Calculated properties

Formula  System  Functional  Remark  Vacancy binding energy, E_b, with a neighbouring Pd vacancy (positive if attractive) [eV]
Y_Pd in a-Pd80Si20  average over sites  PBEsol on r²SCAN geometries  not checked against measurements; a learned potential made the glass; only 1 site gave a value; sites were chosen for an easy hop of the host's atom  0.69